Computed values

zinc-blende GaP [F-43m], Hf on Ga's site, charge +1 by r²SCAN (remark: such values missed their lab check, which had only other elements; one k-point can split like atoms by about 0.3 eV) -> initial-state P 2p core-level shift (CLS) in binding energy vs. pristine bulk, mean over 4 atoms 2.5 Å from the defect centre 0.09 eV, initial-state Ga 2p core-level shift (CLS) in binding energy vs. pristine bulk, mean over 12 atoms 3.9 Å from the defect centre 0.36 eV, P 2p binding energy shift relative to defect-free bulk in the initial-state approximation (single atom 4.5 Å from the defect centre) 0.28 eV
indium phosphide (InP), defect pair of a vacancy on the P sublattice and a Be substitutional on In, net charge +2 e by r²SCAN (remark: such values missed their lab check, which had only other elements; one k-point can split like atoms by about 0.3 eV) -> initial-state P 2p core-level shift (CLS) in binding energy vs. pristine bulk, mean over 3 atoms 2.8 Å from the defect centre 0.27 eV, initial-state In 3d core-level shift (CLS) in binding energy vs. pristine bulk, mean over 3 atoms 3.9 Å from the defect centre 1.09 eV, initial-state In 3d core-level shift (CLS) in binding energy vs. pristine bulk, mean over 6 atoms 4.2 Å from the defect centre 0.44 eV, initial-state P 2p core-level shift (CLS) in binding energy vs. pristine bulk, mean over 2 atoms 4.5 Å from the defect centre 0.61 eV, initial-state In 3d core-level shift (CLS) in binding energy vs. pristine bulk, mean over 2 atoms 4.9 Å from the defect centre 0.29 eV, In 3d binding energy shift relative to defect-free bulk in the initial-state approximation (single atom 5.0 Å from the defect centre) 0.29 eV